Calculated properties

| Formula | Symmetry | Case | Functional | Remark | Result |
|---|---|---|---|---|---|
| Cd₄HgSeTe₄ | Cm | (010) face, 6.8-Å-thick slab | HISS | - | computed direct gap Eg,dir 2.344 eV |
| MgF₂ | - | (110) film, approximately 10 Å thick, with H on the outermost F sites | GW (G0W0@PBEsol) | doubtful | computed direct gap Eg,dir 8.815 eV |
| rock-salt PbPo | - | (110) face, 13.9-Å-thick slab | HSE06 | - | computed direct gap Eg,dir 0.969 eV |
| ZnHfN₂ | R-3m | (11-20) face, 13.2-Å-thick slab | HSE03 | - | computed direct gap Eg,dir 2.232 eV |
| ordered Ga₀.₅Al₀.₅Sb | Pca2₁ | (110) face, 10.6-Å-thick slab | HSE06 | - | computed direct gap Eg,dir 0.699 eV |
| MgZn₄S₄Se | Imm2 | (100) face, 7.7-Å-thick slab | HSEsol | - | computed direct gap Eg,dir 3.318 eV |
| NbSe2Br2 | C2/m | - | MS1 | - | computed direct gap Eg,dir 1.312 eV |
| InGaAlP₃ | Cc | (010) face, 11.9-Å-thick slab | HSE06 | - | computed direct gap Eg,dir 2.406 eV |
| MoSSe | Pnnm | - | HISS+SOC | - | computed direct gap Eg,dir 1.889 eV; directionally averaged hole effective mass (harmonic mean) 0.770 m_e |
| Lu₂TiO₅ | Cmcm | - | HSE03 | - | computed direct gap Eg,dir 4.679 eV |
| CsScCdBr₆ | P312 | - | HISS | - | computed direct gap Eg,dir 4.922 eV |
| Rb₂N₃I | P4/mbm | - | HSE06 | - | computed direct gap Eg,dir 5.182 eV |